Simulation summary

WNbS3Se (space group P3m1), chromium-on-niobium substitution, substituted fraction x = 1/4
functional: HSE06 hybrid DFT
net spin magnetic moment per cell: 2.776 Bohr magnetons
largest atomic spin magnetic moment: 2.415 Bohr magnetons

ReMgSr2O6 (space group Fm-3m), nitrogen-on-oxygen substitution, substituted fraction x = 1/24
functional: DFT (PBE)
net spin magnetic moment per cell: 2.628 Bohr magnetons
largest atomic spin magnetic moment: 0.333 Bohr magnetons

K2Hg2BiSb (space group P-6m2), neutral Hg-on-Bi antisite, 24-atom cell
functional: DFT (PBEsol)
remark: doubtful
net spin magnetic moment per cell: 0.333 Bohr magnetons
largest atomic spin magnetic moment: 0.022 Bohr magnetons

GeSi3O8 (space group Cmmm), neutral Si vacancy (site 1 of 2), 24-atom cell
functional: DFT-LDA
remark: doubtful: the moment doesn't fit the electron count, so bands are partly filled on this k-mesh
net spin magnetic moment per cell: 3.623 Bohr magnetons
largest atomic spin magnetic moment: 0.498 Bohr magnetons

layered lithium niobite, neutral niobium vacancy, 32 atoms per supercell
functional: r2SCAN meta-GGA
remark: doubtful: the moment doesn't fit the electron count, so bands are partly filled on this k-mesh
net spin magnetic moment per cell: 1.114 Bohr magnetons
largest atomic spin magnetic moment: 0.145 Bohr magnetons

ordered Sn0.25Si0.75O2 (space group C2), neutral interstitial copper atom, 24 atoms per supercell
functional: DFT (PBE)
remark: doubtful
net spin magnetic moment per cell: 0.333 Bohr magnetons
largest atomic spin magnetic moment: 0.126 Bohr magnetons

ordered AlP0.75As0.25 (space group Amm2), neutral aluminum vacancy (next to 4 P), -1.2% biaxial strain in the (001) plane, 32-atom supercell
functional: PBE+D3
remark: doubtful: the moment doesn't fit the electron count, so bands are partly filled on this k-mesh
net spin magnetic moment per cell: 1.637 Bohr magnetons
largest atomic spin magnetic moment: 0.401 Bohr magnetons

ordered Ga0.6Al0.4N (space group I-4m2), zinc-on-aluminum substitution, 10% Zn doping
functional: r2SCAN meta-GGA
net spin magnetic moment per cell: 0.966 Bohr magnetons
largest atomic spin magnetic moment: 0.104 Bohr magnetons

carbon, substitutional boron in a sheet, 12.5% B doping
functional: r2SCAN meta-GGA
remark: doubtful
net spin magnetic moment per cell: 0.167 Bohr magnetons
largest atomic spin magnetic moment: 0.043 Bohr magnetons

Al4As3P (space group P-43m), Pb substituting for Al, 1 in 16
functional: DFT-LDA
net spin magnetic moment per cell: 0.919 Bohr magnetons
largest atomic spin magnetic moment: 0.192 Bohr magnetons

Al2O3 (space group R3m), Pb substituting for Al (6-fold site), 1 in 14
functional: DFT-LDA
net spin magnetic moment per cell: 0.915 Bohr magnetons
largest atomic spin magnetic moment: 0.232 Bohr magnetons

ordered Hf0.5Zr0.5GeO4 (space group C2), neutral interstitial fluorine atom, 24 atoms per supercell
functional: DFT-LDA
net spin magnetic moment per cell: 1 Bohr magnetons
largest atomic spin magnetic moment: 0.189 Bohr magnetons

β-lithium gallate, manganese-on-lithium substitution, substituted fraction x = 1/8
functional: DFT (PBEsol)
remark: doubtful: the moment doesn't fit the electron count, so bands are partly filled on this k-mesh
net spin magnetic moment per cell: 5.038 Bohr magnetons
largest atomic spin magnetic moment: 4.352 Bohr magnetons

MgCd2ZnS4 (space group P3m1), neutral Zn vacancy, 32-atom cell
functional: rSCAN
net spin magnetic moment per cell: 1.999 Bohr magnetons
largest atomic spin magnetic moment: 0.362 Bohr magnetons

ordered Sc0.5Al0.5N (space group Pmmm), neutral scandium vacancy, biaxial ε∥ = +1.6% in (100) ({110} in cubic indices), 64 atoms/cell
functional: r²SCAN+D3(BJ)
remark: doubtful
net spin magnetic moment per cell: 0.955 Bohr magnetons

ordered YTa0.5Nb0.5O4 (space group C2), nitrogen-on-oxygen substitution (site 2 of 4), 12.5% N doping
functional: DFT (PBE)
net spin magnetic moment per cell: 1 Bohr magnetons
largest atomic spin magnetic moment: 0.531 Bohr magnetons

ordered Mg0.75Cd0.25O (space group Pm-3m), neutral magnesium vacancy, 32 atoms per supercell
functional: DFT (PBEsol)
net spin magnetic moment per cell: 0.068 Bohr magnetons
largest atomic spin magnetic moment: 0.004 Bohr magnetons

InGaS2 (space group Pmn21), neutral In vacancy, 32-atom cell
functional: DFT (PBE)
remark: doubtful
net spin magnetic moment per cell: 0.000 Bohr magnetons
largest atomic spin magnetic moment: 0.000 Bohr magnetons

yttrium hafnate (space group C2/m), neutral hafnium vacancy, 33 atoms per supercell
functional: r2SCAN meta-GGA
net spin magnetic moment per cell: 4 Bohr magnetons
largest atomic spin magnetic moment: 0.826 Bohr magnetons

ordered BaI0.25Cl1.75 (space group Pm), neutral chlorine vacancy (site 6 of 7), 24 atoms per supercell
functional: PBEsol+D3(BJ)
remark: doubtful: a missing or small moment may come from starting with too little spin, or none
net spin magnetic moment per cell: 0.000 Bohr magnetons
largest atomic spin magnetic moment: 0.000 Bohr magnetons

rock-salt cesium chloride (space group Fm-3m), selenium-on-chlorine substitution, substituted fraction x = 1/16
functional: DFT-LDA
net spin magnetic moment per cell: 1 Bohr magnetons
largest atomic spin magnetic moment: 0.939 Bohr magnetons

AlFeLa2O6 (space group R-3), nickel-on-iron substitution, substituted fraction x = 1/4
functional: PW91
net spin magnetic moment per cell: 16 Bohr magnetons
largest atomic spin magnetic moment: 3.637 Bohr magnetons

monoclinic hafnium oxide, neutral hafnium vacancy, 24 atoms per supercell
functional: r2SCAN meta-GGA
net spin magnetic moment per cell: 4 Bohr magnetons
largest atomic spin magnetic moment: 0.739 Bohr magnetons

B6N5P (space group R3), neutral boron antisite on the phosphorus site, 48 atoms per supercell
functional: DFT (PBE)
net spin magnetic moment per cell: 2 Bohr magnetons
largest atomic spin magnetic moment: 0.645 Bohr magnetons

LaYAl2O6 (space group Imm2), Cd substituting for Al, 1 in 8
functional: DFT-LDA
net spin magnetic moment per cell: 1 Bohr magnetons
largest atomic spin magnetic moment: 0.124 Bohr magnetons

Ge3Si3N8 (space group C2), neutral N vacancy (site 4 of 4), 28-atom cell
functional: DFT (PBE)
remark: doubtful: the moment doesn't fit the electron count, so bands are partly filled on this k-mesh
net spin magnetic moment per cell: 0.849 Bohr magnetons
largest atomic spin magnetic moment: 0.153 Bohr magnetons

ordered MnS0.5Se0.5 (space group R-3m), iodine-on-selenium substitution, substituted fraction x = 1/7
functional: DFT (PBEsol)
remark: doubtful
net spin magnetic moment per cell: 0.000 Bohr magnetons
largest atomic spin magnetic moment: 3.897 Bohr magnetons

rock-salt zinc oxide (space group Fm-3m), gold-on-zinc substitution, substituted fraction x = 1/16
functional: DFT (PBEsol)
net spin magnetic moment per cell: 0.968 Bohr magnetons
largest atomic spin magnetic moment: 0.439 Bohr magnetons

ordered MgS0.75Te0.25 (space group P3m1), antimony-on-tellurium substitution, substituted fraction x = 1/4
functional: DFT-LDA
remark: doubtful: the moment doesn't fit the electron count, so bands are partly filled on this k-mesh
net spin magnetic moment per cell: 0.556 Bohr magnetons
largest atomic spin magnetic moment: 0.274 Bohr magnetons

ordered Ge2.5Si0.5N4 (space group I-4), neutral germanium vacancy (site 2 of 2), 28 atoms per supercell
functional: RPBE
net spin magnetic moment per cell: 4 Bohr magnetons
largest atomic spin magnetic moment: 0.262 Bohr magnetons

Al7P2As5 (space group R3m), tin-on-arsenic substitution (site 4 of 5), substituted fraction x = 1/15
functional: r2SCAN meta-GGA
remark: doubtful: the moment doesn't fit the electron count, so bands are partly filled on this k-mesh
net spin magnetic moment per cell: 0.556 Bohr magnetons
largest atomic spin magnetic moment: 0.069 Bohr magnetons

CdI2-type MgBr2 (space group P-3m1), S substituting for Br, under -0.5% of biaxial strain in the (0001) plane, 1 in 18
functional: vdW-DF-cx
net spin magnetic moment per cell: 1 Bohr magnetons
largest atomic spin magnetic moment: 0.719 Bohr magnetons